Computed values

hybrid DFT (HSE06) gives zinc-blende beryllium sulfide (remark: without LO-TO splitting) an ω_max(Γ) of 579 1/cm.